Simulation summary

compound	space group	functional	result
orthorhombic Pb₂Pa₂O₇	Cmmm, no. 65	r2SCAN + spin-orbit coupling	VB spin splitting 0.00 meV; spin-splitting parameter α of the valence band 0.00 eV Å; conduction-band spin splitting Δ_c 0.00 meV; spin-splitting coefficient α_CB 0.00 eV Å
RaY2F8	C2/m	r2SCAN + spin-orbit coupling	VB spin splitting 0.00 meV; spin-splitting parameter α of the valence band 0.00 eV Å; conduction-band spin splitting Δ_c 0.00 meV; spin-splitting coefficient α_CB 0.00 eV Å
monoclinic CaZnAs	C2/m, no. 12	r2SCAN + spin-orbit coupling	VB spin splitting 0.00 meV; spin-splitting parameter α of the valence band 0.00 eV Å; conduction-band spin splitting Δ_c 0.00 meV; spin-splitting coefficient α_CB 0.00 eV Å
SrSi(AsO4)2	C2/m	r2SCAN + spin-orbit coupling	VB spin splitting 0.00 meV; spin-splitting parameter α of the valence band 0.00 eV Å; conduction-band spin splitting Δ_c 0.00 meV; spin-splitting coefficient α_CB 0.00 eV Å
monoclinic C₄H₇Cl₃O	P2₁/c, no. 14	r2SCAN + spin-orbit coupling	VB spin splitting 0.00 meV; spin-splitting parameter α of the valence band 0.00 eV Å; conduction-band spin splitting Δ_c 0.00 meV; spin-splitting coefficient α_CB 0.00 eV Å
tetragonal Ra₂PoO	P4/nmm, no. 129	r2SCAN + spin-orbit coupling	VB spin splitting 0.00 meV; spin-splitting parameter α of the valence band 0.00 eV Å; conduction-band spin splitting Δ_c 0.00 meV; spin-splitting coefficient α_CB 0.00 eV Å
monoclinic Cs₂Pb₂UTe₆	C2/m, no. 12	r2SCAN + spin-orbit coupling	VB spin splitting 0.00 meV; spin-splitting parameter α of the valence band 0.00 eV Å; conduction-band spin splitting Δ_c 0.00 meV; spin-splitting coefficient α_CB 0.00 eV Å
orthorhombic PbGa₂O₅	Cmcm, no. 63	r2SCAN + spin-orbit coupling	VB spin splitting 0.00 meV; spin-splitting parameter α of the valence band 0.00 eV Å; conduction-band spin splitting Δ_c 0.00 meV; spin-splitting coefficient α_CB 0.00 eV Å
tetragonal CsK₂CdBr₅	I4/mcm, no. 140	r2SCAN + spin-orbit coupling	VB spin splitting 0.00 meV; spin-splitting parameter α of the valence band 0.00 eV Å; conduction-band spin splitting Δ_c 0.00 meV; spin-splitting coefficient α_CB 0.00 eV Å
trigonal MgBe₂P₂	P3̄m1, no. 164	r2SCAN + spin-orbit coupling	VB spin splitting 0.00 meV; spin-splitting parameter α of the valence band 0.00 eV Å; conduction-band spin splitting Δ_c 0.00 meV; spin-splitting coefficient α_CB 0.00 eV Å
Rb3GaS3	C2/m	r2SCAN + spin-orbit coupling	VB spin splitting 0.00 meV; spin-splitting parameter α of the valence band 0.00 eV Å; conduction-band spin splitting Δ_c 0.00 meV; spin-splitting coefficient α_CB 0.00 eV Å
(C4H10N2)(C6H6O2)	P-1	r2SCAN + spin-orbit coupling	VB spin splitting 0.00 meV; spin-splitting parameter α of the valence band 0.00 eV Å; conduction-band spin splitting Δ_c 0.00 meV; spin-splitting coefficient α_CB 0.00 eV Å
orthorhombic Cd₃Zn₂TeSe₄	Imm2, no. 44	r2SCAN + spin-orbit coupling	VB spin splitting 4 meV; spin-splitting parameter α of the valence band 0.41 eV Å; conduction-band spin splitting Δ_c 0.00 meV; spin-splitting coefficient α_CB 0.07 eV Å
LiAu2Br5	P1	r2SCAN + spin-orbit coupling	VB spin splitting 34 meV; spin-splitting parameter α of the valence band 0.27 eV Å; conduction-band spin splitting Δ_c 23 meV; spin-splitting coefficient α_CB 0.28 eV Å
Cs2LiLuBi2	Ibam	r2SCAN + spin-orbit coupling	VB spin splitting 0.00 meV; spin-splitting parameter α of the valence band 0.00 eV Å; conduction-band spin splitting Δ_c 0.00 meV; spin-splitting coefficient α_CB 0.00 eV Å
C14H17BrN2	P21	r2SCAN + spin-orbit coupling	VB spin splitting 0.00 meV; conduction-band spin splitting Δ_c 0.00 meV